Computed values

According to HSE06@PBE, an orthorhombic ZnGeN2(0 1 0) slab [Pna21] (9.7 Å thick film) has an electron affinity of 4.15 eV. According to PBE, a BNbO4(1 1 0) slab [I41/amd] (8.9 Å thick film) has an electron affinity of 5.21 eV. At the PBEsol level, the (0 1 0) face of diaspore (HAlO2) (5.7 Å thick film) shows an electron affinity of 2.81 eV. At the PBEsol level, a beta-AlGaO3(1 0 0) slab (5.9 Å thick film) shows an electron affinity of 3.97 eV. According to PBE, a Cd2AsBr(11-20) slab [P3m1] (4.5 Å thick film) has an electron affinity of 3.69 eV. According to HSE06, a PbTe(0 1 0) slab [P63/mmc] (7.7 Å thick film) has an electron affinity of 4.03 eV. In experiments on PbTe (Fm-3m), the electron affinity is 4.6 eV. According to PBE, an InAlN2(1 0 0) slab [Pna21] (8.6 Å thick film) has an electron affinity of 4.30 eV. According to LDA, a rhombohedral LiNbO3(11-20) slab [R3c] (10.4 Å thick film) has an electron affinity of 3.86 eV. As measured, LiNbO3 (R3c) has an electron affinity of 1.5 eV. According to revPBE, a TiGe2O6(0 0 1) slab [C2] (11.6 Å thick film) has an electron affinity of 4.60 eV. According to HSE06+D3(BJ), a Ga4AsSb3(0 1 0) slab [Cm] (6.4 Å thick film) has an electron affinity of 4.48 eV. At the PBE+D3(BJ) level, a 2D sheet of Mo2SSe3 [C2/m] (number of layers: 2) shows an electron affinity of 3.84 eV. At the r2SCAN level, a Ga3AlN3P(0 1 0) slab [Cm] (5.0 Å thick film) shows an electron affinity of 3.82 eV. According to HSE06@PBE, a Li2TaNbO6(11-20) slab [R-3] (5.2 Å thick film) (remark: doubtful: the cells may differ in a second way, such as a distortion that only some of them made, so their differences needn't come from the stated change) has an electron affinity of 2.28 eV. According to TPSS, the (1 1 0) face of tiemannite (HgSe) (4.4 Å thick film) has an electron affinity of 4.21 eV. According to MS2, a CaGa2As2(11-20) slab [R-3m] (4.0 Å thick film) has an electron affinity of 2.98 eV. According to PBE, the (10-10) surface of wurtzite ZnSe [P63mc] (7.0 Å film) has an electron affinity of 3.89 eV. Measurements on ZnSe (F-43m) find an electron affinity of 4.09 eV (approximate value). At the HSE06@PBE level, a Rb2PtC2(11-20) slab [P-3m1] (8.2 Å thick film) shows an electron affinity of 1.76 eV. According to LDA, the (001) surface of SnPb2S3 [Immm] (12.4 Å film) has an electron affinity of 3.73 eV. According to PBEsol, a Ba2LaNbO6(0 1 0) slab [C2/m] (6.1 Å thick film) has an electron affinity of 1.67 eV. According to HSEsol, a 2D sheet of InSbSe2Te (remark: doubtful) has an electron affinity of 5.02 eV. At the optB88-vdW level, the (110) surface of HfSnS4 [Imma] (7.7 Å film) shows an electron affinity of 5.50 eV. At the HSE06@PBE level, a sheet of BiSb3SeSTe4 shows an electron affinity of 4.06 eV. According to LDA, a LiInO2(11-20) slab [R-3m] (7.9 Å thick film) has an electron affinity of 4.28 eV. According to r2SCAN+rVV10, a SnGe3(11-20) slab [R3m] (8.3-Å-thick slab passivated with hydrogen) has an electron affinity of 3.55 eV. According to LDA, a 2D sheet of orthorhombic MoO3 (number of layers: 2) has an electron affinity of 7.47 eV. In experiments on MoO3 (Pnma), the electron affinity is 6.4 eV. At the PBE0@PBE level, an AlGaN2(11-20) slab [P3m1] (6.3 Å thick film) shows an electron affinity of 2.85 eV. At the LDA level, a corundum-type In2O3(0001) slab [R-3c] (7.2 Å thick film) shows an electron affinity of 5.25 eV. When In2O3 (Ia-3) is measured, the electron affinity is 4.45 eV. At the HSE06 level, an AlBN2(0 1 0) slab [Pmc21] (5.0 Å thick film) shows an electron affinity of 2.91 eV. At the HSE06 level, a sheet of Ge3H (with Cl for the outermost H) shows an electron affinity of 5.37 eV. According to PBEsol, a Ge2Sb2Te5(1 1 0) slab [P-1] (10.1 Å thick film) has an electron affinity of 4.46 eV. According to PBE, an Al6As2PSb3(0 1 0) slab [Cm] (12.5 Å thick film) has an electron affinity of 4.31 eV. At the PBEsol level, a 2D sheet of WSSe [R3m] (1-layer) (remark: doubtful) shows an electron affinity of 4.03 eV.